Computed values

Within r2SCAN, the (001) surface of tetragonal LuB2C2 (P4/mbm) (terminated by a half layer of Lu over B2C2) is found to have a displacement of surface lutetium atoms away from the middle of the slab of -0.11 Å.
Within r2SCAN+rVV10, the (101) surface of tetragonal Bi2SnBa7O2 (I4/mmm) (terminated by a half layer of Ba over BaO) is found to have a displacement of surface barium atoms away from the middle of the slab of -0.24 Å.
Within r2SCAN, the (10-11) surface of ternary skutterudite Rh2Ge3Se3 (terminated by a half layer of Ge2Se2 over GeSe2, Ge, 4 Rh, Ge, GeSe2, Ge2Se2 and GeSe2) is found to have a displacement of surface selenium atoms away from the middle of the slab of -0.03 Å and a displacement of surface germanium atoms away from the middle of the slab of -0.06 Å.
The (001) surface of monoclinic NaSrBO3 (sodium strontium orthoborate) (P2_1/c) (terminated by Na over O) was studied in r2SCAN, where its displacement of surface sodium atoms away from the middle of the slab equals -0.14 Å.
The (10-10) surface of InSiO3 (P-31m) (ending in 2 O over Si) was studied in r2SCAN, where its displacement of surface oxygen atoms away from the middle of the slab equals 0.20 Å.
The (101) surface of Ba2MnS3 (Pnma) (ending in Ba over 2 S and BaS) was studied in r2SCAN+rVV10, where its displacement of surface barium atoms away from the middle of the slab equals -0.35 Å.
Within r2SCAN+rVV10, the (101) surface of triclinic Cs2PSe5 (P-1) (terminated by Cs over 3 Se) is found to have a displacement of surface cesium atoms away from the middle of the slab of -0.33 Å.
The (0001) surface of Ba6Ga5O (R-3c) (ending in half a plane of O over Ga) was studied in r2SCAN, where its displacement of surface oxygen atoms away from the middle of the slab equals -0.66 Å.